crystal & symmetry & system & method & remark & result \\
\hline
cubic zinc selenide & - & iron interstitial defect ($\mathrm{Fe_{i}}$), charge +1, 3 unpaired electrons, no free-carrier scattering, 1e20 defects/cm³ & HSE06 (partly with r2SCAN force constants) + T-matrix and Boltzmann transport & the same calculation in r2SCAN missed its lab check on dopants that give free carriers; the defect's scattering is probably a little low; leaves out scattering by the defect's spin or reorientation & avg. phonon-defect scattering rate (ΔIFC only, f = 0.5 THz) 0.040 ns⁻¹; avg. phonon-defect scattering rate (ΔIFC only, f = 1 THz) 1.0 ns⁻¹; avg. phonon-defect scattering rate (ΔIFC only, f = 1.5 THz) 12 ns⁻¹; avg. phonon-defect scattering rate (ΔIFC only, f = 2 THz) 35 ns⁻¹; avg. phonon-defect scattering rate (ΔIFC only, f = 3 THz) 35 ns⁻¹ \\
ZnInGaO$_4$ (indium gallium zinc oxide) & R3m, #160 & cobalt substitutional on gallium ($\mathrm{Co_{Ga}}$), ordered model, neutral, 2 unpaired electrons, 1e20 defects/cm³ & PBEsol (partly with r2SCAN force constants) + T-matrix and Boltzmann transport & the same calculation in r2SCAN missed its lab check; leaves out scattering by the defect's spin or reorientation; the real, disordered material conducts heat much less well & avg. phonon-defect scattering rate (ΔIFC only, f = 1.5 THz) 0.16 ns⁻¹ \\
zinc-blende GeSi & F-43m & Cr on Ge's site, ordered model, charge -1, 3 unpaired electrons, no free-carrier scattering, 1e20 defects/cm³ & PBEsol (partly with r2SCAN force constants) + T-matrix and Boltzmann transport & the same calculation in r2SCAN missed its lab check on dopants that give free carriers; leaves out scattering by the defect's spin or reorientation; rough, as its electronic state depends on the k-points; the real, disordered material conducts heat much less well & avg. phonon-defect scattering rate (ΔIFC only, f = 0.5 THz) 3.2 ns⁻¹; avg. phonon-defect scattering rate (ΔIFC only, f = 1 THz) 830 ns⁻¹; avg. phonon-defect scattering rate (ΔIFC only, f = 1.5 THz) 49 ns⁻¹; avg. phonon-defect scattering rate (ΔIFC only, f = 2 THz) 58 ns⁻¹; avg. phonon-defect scattering rate (ΔIFC only, f = 3 THz) 83 ns⁻¹; avg. phonon-defect scattering rate (ΔIFC only, f = 4 THz) 76 ns⁻¹ \\
β-silicon carbide & - & vanadium substitutional on carbon, charge +1, 2 unpaired electrons, V relaxed off the site, like an interstitial beside a vacancy, no free-carrier scattering, 1e20 defects/cm³ & HSE06 (partly with r2SCAN force constants) + T-matrix and Boltzmann transport & the same calculation in r2SCAN missed its lab check on dopants that give free carriers; the defect's scattering is probably a little low; leaves out scattering by the defect's spin or reorientation & avg. phonon-defect scattering rate (ΔIFC only, f = 2 THz) 1.3 ns⁻¹; avg. phonon-defect scattering rate (ΔIFC only, f = 3 THz) 21 ns⁻¹; avg. phonon-defect scattering rate (ΔIFC only, f = 4 THz) 260 ns⁻¹; avg. phonon-defect scattering rate (ΔIFC only, f = 6 THz) 170 ns⁻¹; avg. phonon-defect scattering rate (ΔIFC only, f = 8 THz) 200 ns⁻¹; avg. phonon-defect scattering rate (ΔIFC only, f = 12 THz) 160 ns⁻¹ \\
monoclinic hafnium oxide & P2$_1$/c, #14 & copper substitutional on hafnium ($\mathrm{Cu_{Hf}}$), charge -2, 1 unpaired electron, Cu relaxed off the site, no free-carrier scattering, 1e20 defects/cm³ & r2SCAN + T-matrix and Boltzmann transport & this method missed its lab check on dopants that give free carriers; the defect's scattering is probably a little low; leaves out scattering by the defect's spin or reorientation; the host's anharmonic force constants fit less well than usual & avg. phonon-defect scattering rate (ΔIFC only, f = 1.5 THz) 12 ns⁻¹; avg. phonon-defect scattering rate (ΔIFC only, f = 2 THz) 82 ns⁻¹; avg. phonon-defect scattering rate (ΔIFC only, f = 3 THz) 71 ns⁻¹; avg. phonon-defect scattering rate (ΔIFC only, f = 4 THz) 75 ns⁻¹; avg. phonon-defect scattering rate (ΔIFC only, f = 6 THz) 96 ns⁻¹; avg. phonon-defect scattering rate (ΔIFC only, f = 8 THz) 99 ns⁻¹ \\
monoclinic gallium oxide & - & carbon substitutional on oxygen ($\mathrm{C_{O}}$), threefold (two tetrahedral Ga neighbors) O site, charge -1, 1 unpaired electron, no free-carrier scattering, 1e20 defects/cm³ & r2SCAN + T-matrix and Boltzmann transport & this method missed its lab check on dopants that give free carriers; the defect's scattering is probably a little low; leaves out scattering by the defect's spin or reorientation & avg. phonon-defect scattering rate (ΔIFC only, f = 1.5 THz) 0.33 ns⁻¹; avg. phonon-defect scattering rate (ΔIFC only, f = 2 THz) 1.4 ns⁻¹; avg. phonon-defect scattering rate (ΔIFC only, f = 3 THz) 12 ns⁻¹; avg. phonon-defect scattering rate (ΔIFC only, f = 4 THz) 38 ns⁻¹; avg. phonon-defect scattering rate (ΔIFC only, f = 6 THz) 39 ns⁻¹ \\
m-zirconia & - & germanium substitutional on zirconium ($\mathrm{Ge_{Zr}}$), neutral, 1e20 defects/cm³ & PBEsol (partly with r2SCAN force constants) + T-matrix and Boltzmann transport & the same calculation in r2SCAN missed its lab check; the host's anharmonic force constants fit less well than usual & avg. phonon-defect scattering rate (ΔIFC only, f = 1.5 THz) 1.0 ns⁻¹; avg. phonon-defect scattering rate (ΔIFC only, f = 2 THz) 3.3 ns⁻¹; avg. phonon-defect scattering rate (ΔIFC only, f = 3 THz) 38 ns⁻¹; avg. phonon-defect scattering rate (ΔIFC only, f = 4 THz) 79 ns⁻¹; avg. phonon-defect scattering rate (ΔIFC only, f = 6 THz) 73 ns⁻¹; avg. phonon-defect scattering rate (ΔIFC only, f = 8 THz) 110 ns⁻¹ \\
alpha-alumina & - & scandium substitutional on aluminum ($\mathrm{Sc_{Al}}$), charge -1, 1 unpaired electron, no free-carrier scattering, 1e20 defects/cm³ & r2SCAN + T-matrix and Boltzmann transport & this method missed its lab check on dopants that give free carriers; the defect's scattering is probably a little low; leaves out scattering by the defect's spin or reorientation & avg. phonon-defect scattering rate (ΔIFC only, f = 2 THz) 0.29 ns⁻¹; avg. phonon-defect scattering rate (ΔIFC only, f = 3 THz) 1.4 ns⁻¹; avg. phonon-defect scattering rate (ΔIFC only, f = 4 THz) 4.4 ns⁻¹; avg. phonon-defect scattering rate (ΔIFC only, f = 6 THz) 45 ns⁻¹; avg. phonon-defect scattering rate (ΔIFC only, f = 8 THz) 100 ns⁻¹; avg. phonon-defect scattering rate (ΔIFC only, f = 12 THz) 130 ns⁻¹ \\
diamond-cubic Ge & Fd-3m & interstitial Co, charge +1, 2 unpaired electrons, no free-carrier scattering, 1e20 defects/cm³ & HSE06 (partly with r2SCAN force constants) + T-matrix and Boltzmann transport & the same calculation in r2SCAN missed its lab check on dopants that give free carriers; leaves out scattering by the defect's spin or reorientation & avg. phonon-defect scattering rate (ΔIFC only, f = 0.5 THz) 0.0012 ns⁻¹; avg. phonon-defect scattering rate (ΔIFC only, f = 1 THz) 0.020 ns⁻¹; avg. phonon-defect scattering rate (ΔIFC only, f = 1.5 THz) 0.21 ns⁻¹; avg. phonon-defect scattering rate (ΔIFC only, f = 2 THz) 6.3 ns⁻¹; avg. phonon-defect scattering rate (ΔIFC only, f = 3 THz) 16 ns⁻¹; avg. phonon-defect scattering rate (ΔIFC only, f = 4 THz) 23 ns⁻¹ \\
rutile tin dioxide & - & iron interstitial defect ($\mathrm{Fe_{i}}$), charge +2, 4 unpaired electrons, no free-carrier scattering, 1e20 defects/cm³ & r2SCAN + T-matrix and Boltzmann transport & this method missed its lab check on dopants that give free carriers; the defect's scattering is probably a little low; leaves out scattering by the defect's spin or reorientation & avg. phonon-defect scattering rate (ΔIFC only, f = 1.5 THz) 2.4 ns⁻¹; avg. phonon-defect scattering rate (ΔIFC only, f = 2 THz) 9.9 ns⁻¹; avg. phonon-defect scattering rate (ΔIFC only, f = 3 THz) 73 ns⁻¹; avg. phonon-defect scattering rate (ΔIFC only, f = 4 THz) 84 ns⁻¹; avg. phonon-defect scattering rate (ΔIFC only, f = 6 THz) 100 ns⁻¹; avg. phonon-defect scattering rate (ΔIFC only, f = 8 THz) 130 ns⁻¹ \\
ZB indium arsenide & - & zinc interstitial defect ($\mathrm{Zn_{i}}$), charge +2, no free-carrier scattering, 1e20 defects/cm³ & PBEsol (partly with r2SCAN force constants) + T-matrix and Boltzmann transport & the same calculation in r2SCAN missed its lab check on dopants that give free carriers; the defect's scattering is probably a little low; the host's gap nearly or wholly closes in this functional & avg. phonon-defect scattering rate (ΔIFC only, f = 0.5 THz) 0.035 ns⁻¹; avg. phonon-defect scattering rate (ΔIFC only, f = 1 THz) 6.6 ns⁻¹; avg. phonon-defect scattering rate (ΔIFC only, f = 1.5 THz) 61 ns⁻¹; avg. phonon-defect scattering rate (ΔIFC only, f = 2 THz) 44 ns⁻¹ \\
B1 magnesium oxide & - & boron substitutional on oxygen ($\mathrm{B_{O}}$), neutral, 3 unpaired electrons, 1e20 defects/cm³ & r2SCAN + T-matrix and Boltzmann transport & this method missed its lab check; leaves out scattering by the defect's spin or reorientation & avg. phonon-defect scattering rate (ΔIFC only, f = 2 THz) 0.070 ns⁻¹; avg. phonon-defect scattering rate (ΔIFC only, f = 3 THz) 0.44 ns⁻¹; avg. phonon-defect scattering rate (ΔIFC only, f = 4 THz) 1.8 ns⁻¹; avg. phonon-defect scattering rate (ΔIFC only, f = 6 THz) 18 ns⁻¹; avg. phonon-defect scattering rate (ΔIFC only, f = 8 THz) 140 ns⁻¹; avg. phonon-defect scattering rate (ΔIFC only, f = 12 THz) 140 ns⁻¹ \\
wurtzite beryllium oxide & P6$_3$mc, #186 & boron substitutional on oxygen ($\mathrm{B_{O}}$), charge -3, no free-carrier scattering, 1e20 defects/cm³ & PBEsol (partly with r2SCAN force constants) + T-matrix and Boltzmann transport & the same calculation in r2SCAN missed its lab check on dopants that give free carriers; the defect's scattering is probably a little low & avg. phonon-defect scattering rate (ΔIFC only, f = 3 THz) 2.0 ns⁻¹; avg. phonon-defect scattering rate (ΔIFC only, f = 4 THz) 7.3 ns⁻¹; avg. phonon-defect scattering rate (ΔIFC only, f = 6 THz) 59 ns⁻¹; avg. phonon-defect scattering rate (ΔIFC only, f = 8 THz) 190 ns⁻¹; avg. phonon-defect scattering rate (ΔIFC only, f = 12 THz) 210 ns⁻¹; avg. phonon-defect scattering rate (ΔIFC only, f = 16 THz) 260 ns⁻¹ \\
zinc blende boron phosphide & - & chromium substitutional on boron ($\mathrm{Cr_{B}}$), charge -1, no free-carrier scattering, 1e20 defects/cm³ & r2SCAN + T-matrix and Boltzmann transport & this method missed its lab check on dopants that give free carriers & avg. phonon-defect scattering rate (ΔIFC only, f = 1.5 THz) 0.072 ns⁻¹; avg. phonon-defect scattering rate (ΔIFC only, f = 2 THz) 0.23 ns⁻¹; avg. phonon-defect scattering rate (ΔIFC only, f = 3 THz) 1.2 ns⁻¹; avg. phonon-defect scattering rate (ΔIFC only, f = 4 THz) 4.3 ns⁻¹; avg. phonon-defect scattering rate (ΔIFC only, f = 6 THz) 46 ns⁻¹; avg. phonon-defect scattering rate (ΔIFC only, f = 8 THz) 160 ns⁻¹ \\
bixbyite indium oxide & - & chromium substitutional on indium ($\mathrm{Cr_{In}}$), C2-symmetric In site, neutral, 3 unpaired electrons, 1e20 defects/cm³ & HSE06 (partly with r2SCAN force constants) + T-matrix and Boltzmann transport & the same calculation in r2SCAN missed its lab check; leaves out scattering by the defect's spin or reorientation & avg. phonon-defect scattering rate (ΔIFC only, f = 0.5 THz) 0.0033 ns⁻¹; avg. phonon-defect scattering rate (ΔIFC only, f = 1 THz) 0.056 ns⁻¹; avg. phonon-defect scattering rate (ΔIFC only, f = 1.5 THz) 0.31 ns⁻¹; avg. phonon-defect scattering rate (ΔIFC only, f = 2 THz) 1.2 ns⁻¹; avg. phonon-defect scattering rate (ΔIFC only, f = 3 THz) 9.1 ns⁻¹; avg. phonon-defect scattering rate (ΔIFC only, f = 4 THz) 16 ns⁻¹ \\
zinc blende gallium antimonide & F$\bar{4}$3m, #216 & cobalt substitutional on gallium ($\mathrm{Co_{Ga}}$), charge -1, 3 unpaired electrons, no free-carrier scattering, 1e20 defects/cm³ & r2SCAN + T-matrix and Boltzmann transport & this method missed its lab check on dopants that give free carriers; the defect's scattering is probably a little low; leaves out scattering by the defect's spin or reorientation & avg. phonon-defect scattering rate (ΔIFC only, f = 0.5 THz) 0.036 ns⁻¹; avg. phonon-defect scattering rate (ΔIFC only, f = 1 THz) 0.75 ns⁻¹; avg. phonon-defect scattering rate (ΔIFC only, f = 1.5 THz) 7.9 ns⁻¹; avg. phonon-defect scattering rate (ΔIFC only, f = 2 THz) 14 ns⁻¹; avg. phonon-defect scattering rate (ΔIFC only, f = 3 THz) 3.1 ns⁻¹ \\